Calculated properties

crystal, symmetry, theory, result, experiment
Gd2Co7-type Co7La2, -, r²SCAN, D_calc 8.25 g/cm³; signed distance to the hull of all other phases (positive above) 91 meV per atom; cohesive energy (E_coh) 4.49 eV/atom; density of states at the Fermi energy 0.90 per eV per atom, -
In2SiF6, C2/m, r²SCAN, D_calc 4.29 g/cm³; signed distance to the hull of all other phases (positive above) 10 meV per atom; cohesive energy (E_coh) 4.39 eV/atom, -
W3Ge, P4/mmm, r²SCAN, D_calc 16.69 g/cm³; signed distance to the hull of all other phases (positive above) 60 meV per atom; cohesive energy (E_coh) 6.89 eV/atom; density of states at the Fermi energy 0.36 per eV per atom, -
Cs12LiAg5BiTa5Te20Se4, F222, r2SCAN+rVV10, D_calc 5.39 g/cm³; signed distance to the hull of all other phases (positive above) 45 meV per atom; cohesive energy (E_coh) 3.57 eV/atom, -
Mo2Nb3IrTe8, P1, r2SCAN+rVV10, D_calc 7.54 g/cm³; signed distance to the hull of all other phases (positive above) 61 meV per atom; cohesive energy (E_coh) 4.70 eV/atom; density of states at the Fermi energy 0.31 per eV per atom, -
BiSbO2S, P21/m, r2SCAN+D4, D_calc 6.56 g/cm³; signed distance to the hull of all other phases (positive above) 30 meV per atom, -
CuSr4SbTe3, P63/mmc, r2SCAN+rVV10, D_calc 5.14 g/cm³; signed distance to the hull of all other phases (positive above) 12 meV per atom; cohesive energy (E_coh) 4.09 eV/atom, -
fluorite CaF2, -, r²SCAN, D_calc 3.23 g/cm³; signed distance to the hull of all other phases (positive above) -1358 meV per atom; cohesive energy (E_coh) 5.51 eV/atom, "density 3.186 g/cm³ (fluorite, 298 K, natural), cohesive energy 1548 kJ/mol"